We ran r²SCAN on oxygen impurity at the CSL Σ9 (114)[1-10] symmetric tilt boundary in fcc copper (Γ = 1/1.08 atoms/nm²) (remark: not checked against measurements) and found that its free-surface segregation energy from an interstitial site in bulk Cu (negative if bound) (solute left where the cleavage finds it) is -2.01 eV.